DFT results

At the rev-vdW-DF2 level, the reaction Me-amd* → CH3NC(CH3)NCH2* + H* on Al-terminated θ-CuAl2(001) (Me-amd: N,N'-dimethylacetamidinate) (remark: this method missed its lab check) shows an activation barrier from the adsorbed reactant of 1.07 eV.